Simulation summary

At the DFT (PBEsol) level, LaYTa2O8 (P2) (1 + 1 superlattice) shows an enthalpy of formation of -3.32 eV/atom.
At the r2SCAN meta-GGA level, Y₈ON (C2) (superlattice with a 1 + 1 repeat) shows an O–neighbour distance averaged over the 4 closest atoms of 2.193 Å and a N–neighbour distance averaged over the 4 closest atoms of 2.192 Å.
At the OFR2 level, Mg4Ag6InHg (P2/m) (1 + 1 superlattice) (remark: doubtful: it includes the strain energy of another functional's geometry) shows an enthalpy of formation of -0.15 eV/atom.
According to EAM (force field), Ta4CoNi (Cmme) (1 + 1 superlattice) has an average volume per atom of 15.6 Å3/atom.
At the HSE06 hybrid DFT level, CsRbAgCuTe₂ (P3m1) (superlattice with a 1 + 1 repeat) shows a theoretical density of 5.128 g/cc, a mean distance to the closest neighbouring atom of 3.086 Å, a unit-cell edge length a of 4.693 Å, a c of 10.95 Å, a Cs–neighbour distance averaged over the 12 closest atoms of 3.928 Å and a Rb–neighbour distance averaged over the 12 closest atoms of 3.777 Å.
According to DFT (PBEsol), Ta₂Nb₅V₅ (P2/c) (superlattice with a 2 + 2 repeat) has an average volume per atom of 15.7 Å3/atom.
According to HSE12, Sc₃Bi₂Te (P3̄m1) has a mean density of states in a window of roughly ±0.4 eV centred on EF of 0.324 states/eV per atom.
According to DFT (PBEsol), AgRuRh₂Co₂ (Pm) (superlattice with a 2 + 2 repeat) has a theoretical density of 11.26 g/cc, a mean distance to the closest neighbouring atom of 2.536 Å, a unit-cell edge length a of 7.350 Å, a b of 2.661 Å, a c of 8.034 Å and a conventional-cell β of 90.50 °.